[HSE] Mo2Ta2O11 (R-3m, rhombohedral): theoretical bandgap energy = 4.06 eV
[r²SCAN] HfCrAs (P-62m): E_f = -0.64 eV atom⁻¹